Calculated properties

formula & case & method & remark & result \\
\hline
Si₂H₆* → 2 SiH₃* on O-precovered Ru(101̄5) (8.9 O/nm²) & 1.35 nm² cell & optB88-vdW//rev-vdW-DF2 & the same calculation in rev-vdW-DF2 missed its lab check on clean surfaces' barriers; the layer rearranges into a higher form than its reference, and a lower one may exist; the search may have missed a lower arrangement of the layer & reverse activation energy relative to the separately adsorbed products 2.85 eV; energy of the activated complex relative to the reactant in the gas phase -0.54 eV \\
the reaction Si3H8* → SiH3SiH2SiH2* + H* on Ru/Si-terminated CsCl-type RuSi(110) precovered with 6.2 CO per nm² & 0.97 nm² cell & r2SCAN+rVV10//rev-vdW-DF2 & the same calculation in rev-vdW-DF2 missed its lab check on clean surfaces' barriers & reverse activation energy relative to the separately adsorbed products 1.08 eV; energy of the activated complex relative to the reactant in the gas phase -0.80 eV; difference in gas-referenced transition-state energy between the covered and clean surfaces (covered − clean) 2.66 eV \\
decomposition of surface-bound CH₃CH₂OH to surface-bound CH₃CHOH and H on Mo(110) with 8.9 coadsorbed Cl atoms per nm² & 1.12 nm² cell & RPBE//rev-vdW-DF2 & the layer rearranges into a higher form than its reference, and a lower one may exist; an adsorbed state may be short-lived; only an estimate, as no saddle converged; the top lies below the separated reactants or products & reverse activation energy relative to the separately adsorbed products -0.46 eV \\